Calculated properties

With r2SCAN on HSE06 geometries, we obtain for the point defect Y_Hf in monoclinic HfO₂ (space group P2₁/c, monoclinic) (charge 0, spin 1/2, about C1 symmetry, nucleus: Y with 7 O at 2.16 to 2.37 Å, part of the defect, 2.37 Å from the atom with the most spin) (remark: a lower, rearranged state exists) a spin density integrated over the atom's Voronoi cell of -0.005 electrons. Calculations on the V_C-V_C associate in 3C-SiC (3C polytype, charge +1, spin 1/2, about Cs symmetry, nucleus: Si with 4 C at 1.88 to 1.89 Å, 3.05 Å from the atom with the most spin, mean of 2 alike) with DD-PBE0 on HSE06 geometries yield a spin density integrated over the atom's Voronoi cell of 0.014 electrons. With r2SCAN on HSE06 geometries, we obtain for the V_Si-V_Ge associate in zinc blende SiGe (an ordered alloy, charge -3, spin 1/2, about C1 symmetry, nucleus: Si with 3 Ge at 2.48 to 2.60 Å and 1 Si at 2.80 Å, 4.29 Å from the atom with the most spin) (remark: sensitive to the k-mesh) a spin density integrated over the atom's Voronoi cell of -0.004 electrons. With hybrid DFT (HSE06), we obtain for the point defect C_Si in quartz (SiO₂) (space group P3₂21, trigonal) (charge +1, spin 1/2, about C1 symmetry, nucleus: Si with 4 O at 1.61 to 1.62 Å, 3.49 Å from the atom with the most spin) a spin density integrated over the atom's Voronoi cell of 0.000 electrons. Calculations on the point defect Sb_N in beta-Si₃N₄ (charge +1, spin 1/2, on the N site with 3 Si at a mean 1.74 Å, about Cs symmetry, nucleus: Si with 4 N at 1.72 to 1.74 Å, 4.17 Å from the atom with the most spin, mean of 2 alike) with hybrid DFT (HSE06) (remark: this charge is never the stable one) yield a spin density integrated over the atom's Voronoi cell of 0.005 electrons, a s-orbital spin population in the atom's PAW sphere of 0.001 electrons, a p-projected spin magnetization within the atom's PAW sphere of 0.002 electrons and a d-orbital spin population in the atom's PAW sphere of 0.001 electrons. With hybrid DFT (HSE06), we obtain for the point defect Co_Si in Si (charge -1, spin 1, about Cs symmetry, nucleus: Si with 4 Si at 2.34 to 2.36 Å, 3.9 Å from the atom with the most spin) a spin density integrated over the atom's Voronoi cell of 0.015 electrons, a s-orbital spin population in the atom's PAW sphere of 0.002 electrons and a p-projected spin magnetization within the atom's PAW sphere of 0.006 electrons. Calculations on the point defect V_As in GaAs (charge 0, spin 1/2, about Cs symmetry, nucleus: Ga with 3 As at 2.48 to 2.49 Å, with the most spin) with DD-PBE0 on HSE06 geometries (remark: this charge is never the stable one) yield a spin density integrated over the atom's Voronoi cell of 0.368 electrons. With DD-PBE0 on HSE06 geometries, we obtain for the V_O-Al_Sn associate in cassiterite (SnO₂) (charge +2, spin 1/2, about Cs symmetry, nucleus: Sn with 6 O at 2.04 to 2.10 Å, 4.91 Å from the atom with the most spin, mean of 2 alike) a spin density integrated over the atom's Voronoi cell of 0.000 electrons. Calculations on F on O's site next to Mg on In's site in bixbyite In2O3 (space group Ia-3) (charge +1, spin 1/2, on the In site with 6 O at a mean 2.18 Å, about C1 symmetry, nucleus: F with 1 Mg at 2.14 Å and 3 In at 2.23 to 2.42 Å, part of the defect, 3.02 Å from the atom with the most spin) with r2SCAN on HSE06 geometries yield a spin density integrated over the atom's Voronoi cell of 0.000 electrons. With DD-PBE0 on HSE06 geometries, we obtain for the point defect Ag_Zn in ZnO (charge 0, spin 1/2, about C3v symmetry, nucleus: Ag with 4 O at 2.08 to 2.21 Å, part of the defect and with the most spin) a spin density integrated over the atom's Voronoi cell of 0.450 electrons. Calculations on the point defect Au_Ga in monoclinic InGaZnO₄ (space group P2/m, monoclinic) (Ga and Zn ordered in rows, charge +1, spin 1/2, about Cs symmetry, nucleus: In with 6 O at 2.13 to 2.23 Å, 4.85 Å from the atom with the most spin, mean of 2 alike) with PBEsol on HSE06 geometries yield a spin density integrated over the atom's Voronoi cell of 0.000 electrons. Calculations on the point defect V_N in sinoite (Si₂N₂O) (charge 0, spin 1/2, about C1 symmetry, nucleus: Si with 1 O at 1.62 Å and 2 N at 1.72 to 1.74 Å, with the most spin) with PBEsol on HSE06 geometries (remark: a lower, rearranged state exists; the state is in doubt) yield a spin density integrated over the atom's Voronoi cell of 0.368 electrons. Calculations on the point defect Oᵢ in cubic Y₂O₃ (space group Ia-3, cubic) (charge -1, spin 1/2, about C1 symmetry, nucleus: Y with 7 O at 2.25 to 2.46 Å, 2.46 Å from the atom with the most spin) with r2SCAN on HSE06 geometries (remark: this charge is never the stable one) yield a spin density integrated over the atom's Voronoi cell of 0.004 electrons. With r2SCAN on HSE06 geometries, we obtain for the point defect F_C in cubic diamond (C) (charge 0, spin 3/2, about C3v symmetry, nucleus: C with 4 C at 1.47 to 1.55 Å, 1.47 Å from the atom with the most spin, mean of 3 alike) (remark: a state with opposed spins is lower; not HSE06's ground state) a spin density integrated over the atom's Voronoi cell of -0.007 electrons. Calculations on the point defect V_P in InP (charge 0, spin 1/2, about D2d symmetry, nucleus: In with 4 P at 2.56 to 2.57 Å, 4.33 Å from the atom with the most spin, mean of 8 alike) with PBEsol on HSE06 geometries (remark: this charge is never the stable one; a mean over unlike nuclei or directions) yield a spin density integrated over the atom's Voronoi cell of 0.010 electrons. Calculations on the V_La-N_O associate in hexagonal La₂O₃ (charge +1, spin 1/2, on the O site with 4 La at a mean 2.39 Å, about C1 symmetry, nucleus: La with 7 O at 2.35 to 2.61 Å and 1 N at 2.96 Å, 2.96 Å from the atom with the most spin) with DD-PBE0 on HSE06 geometries yield a spin density integrated over the atom's Voronoi cell of 0.003 electrons.